Calculated properties

With DFT-r2SCAN, we obtain for MgCuO2 in P-6m2 (remark: doubtful: a missing or small moment may come from starting with too little spin, or none) a calculated band gap of 0.00 eV.
With DFT-r2SCAN, we obtain for In<sub>4</sub>Ga<sub>3</sub>N<sub>3</sub>Sb<sub>4</sub> in Cm (at 1.5 gigapascals) a volume of 22.4 Å³ per atom.